DFT results

r2SCAN run on platinum telluride Pt2Te (P63/mmc, No. 194), I_Te defect, substituted fraction x = 1/8 finished: density of states within about 0.4 eV of the Fermi level = 0.447 states/eV per atom